Computed values

Q: What does r2SCAN meta-GGA give for monoclinic magnesium cadmium mercury telluride (MgCd2HgTe4) in Pm?
A: The theoretical bandgap energy is 0.90 eV.

Task: estimate the SCAN result for Ba6In2ON in Fm-3m.
Answer: theoretical bandgap energy 0.00 eV

Q: What does rSCAN give for tetragonal intermetallic CaScTaAu2 in I-4m2?
A: The V/N is 23.0 Å^3/atom.

Task: estimate the HSE06 hybrid DFT result for Ti4RuPd in P4/mmm.
Answer: theoretical bandgap energy 0.00 eV

As measured, unstrained SrO (NaCl structure, Fm-3m) has a smallest direct gap of 5.79 eV (2 K, at X).
Q: What does LDA (VWN) give for rock-salt SrO in Fm-3m (-2.4% uniaxial strain along [111], other dimensions held)?
A: The theoretical smallest valence-to-conduction band gap at the same k-point is 3.191 eV.

Task: estimate the r2SCAN meta-GGA result for cubic Laves phase NbCr2 (under uniaxial strain of +2.4% in the [110] direction, other dimensions fixed).
Answer: lowest ω_opt(Γ) (< 0 if imaginary) 185.4 cm^-1

Q: What does DFT (PBEsol) give for hexagonal tantalum niobium tin selenide (TaNb2Sn3Se6) in P-62m?
A: The formation enthalpy is -0.70 eV per atom.

Task: estimate the r2SCAN meta-GGA result for tetragonal Ge2 Rh1 Si1 Sr1 in I4mm.
Answer: electronic density of states near the Fermi level (within about 0.2 eV) 0.344 states/eV per atom, intraband plasma frequency ωp (isotropic average) 4.495 eV, Drude plasma frequency for light polarized in the basal plane 4.208 eV, intraband plasma energy for polarisation parallel to the c axis 5.020 eV, ⟨ρλ⟩ (orientational average) 17.14 10⁻¹⁶ Ω m² and resistivity–mean free path product in the basal plane 20.13 10⁻¹⁶ Ω m²